We ran DFT (r2SCAN) on hexagonal SiC (4H, P6₃mc) with 1.3×10²¹ O atoms/cm³ occupying 2.78% of the Si positions (periodic array of neutral dopants, site beside 4 C (hexagonal), at the undoped r2SCAN lattice, site symmetry m, no spin-orbit coupling) (remark: not checked against measurements; another form is close in energy, and other methods may prefer it) and found that its cell volume times rms matrix element of the dopant potential between conduction states separated by 0.79 Å⁻¹ and lying 0.40 eV from the band edge is 57 eV Å³. When F-43m GaSb containing 5.5×10²⁰ cm⁻³ of Al_Ga defects (3.12% of Ga sites) (periodic array of neutral dopants, at the undoped r2SCAN+rVV10 lattice, no spin-orbit coupling) is calculated with TASK on r2SCAN geometries (remark: not checked against measurements), the cell volume times rms matrix element of the dopant potential between conduction states separated by 0.89 Å⁻¹ and lying 0.14 eV from the band edge is 54 eV Å³. When γ-InSe (R3m) with 3.12 at.% of the Se sublattice occupied by Cl (5.3×10^20 cm^-3) (bulk layered crystal, periodic array of neutral dopants, site beside 3 In (in its layer's upper half, along z), at the undoped r2SCAN+rVV10 lattice, no spin-orbit coupling) is calculated with r2SCAN on r2SCAN+rVV10 geometries (remark: not checked against measurements), the cell volume times rms matrix element of the dopant potential between conduction states separated by 0.94 Å⁻¹ and lying 0.76 eV from the band edge is 84 eV Å³. When P-doped ZnO (P63mc, 2.78% of Zn sites substituted, 1.2×10²¹ cm⁻³) (periodic array of neutral dopants, at the undoped r2SCAN lattice, site symmetry m, no spin-orbit coupling) is calculated with TASK on r2SCAN geometries (remark: not checked against measurements; another form is close in energy, and other methods may prefer it), the cell volume times rms matrix element of the dopant potential between conduction states separated by 0.60 Å⁻¹ and lying 1.05 eV from the band edge is 140 eV Å³. We ran DFT (r2SCAN) on ZnSe (F-43m) with Cl on 6.25% of the Se sites (1.4×10²¹ cm⁻³) (periodic array of neutral dopants, at the undoped r2SCAN lattice, no spin-orbit coupling) (remark: not checked against measurements) and found that its cell volume times rms matrix element of the dopant potential between conduction states separated by 1.11 Å⁻¹ and lying 1.25 eV from the band edge is 46 eV Å³. When F-43m InSb containing 9.0×10²⁰ cm⁻³ of Se_Sb defects (6.25% of Sb sites) (periodic array of neutral dopants, at the undoped r2SCAN+rVV10 lattice, no spin-orbit coupling) is calculated with LAK on r2SCAN geometries (remark: not checked against measurements), the cell volume times rms matrix element of the dopant potential between conduction states separated by 0.96 Å⁻¹ and lying 0.72 eV from the band edge is 94 eV Å³. When MgZnO<sub>2</sub> (Pmc21) with 6.25% of the Mg sites occupied by Al (1.3×10²¹ cm⁻³) (ordered alloy, periodic array of neutral dopants, at the undoped r2SCAN lattice, no spin-orbit coupling) is calculated with TASK on r2SCAN geometries (remark: not checked against measurements), the cell volume times rms matrix element of the dopant potential between conduction states separated by 0.74 Å⁻¹ and lying 1.26 eV from the band edge is 36 eV Å³. When Si_Sn-doped Zn<sub>2</sub>SnO<sub>4</sub> (P<sub>4122</sub>) at 12.5% site fraction, 1.5×10²¹ Si/cm³ (periodic array of neutral dopants, at the undoped r2SCAN lattice, no spin-orbit coupling) is calculated with TASK on r2SCAN geometries (remark: not checked against measurements), the cell volume times rms matrix element of the dopant potential between conduction states separated by 0.81 Å⁻¹ and lying 1.69 eV from the band edge is 50 eV Å³.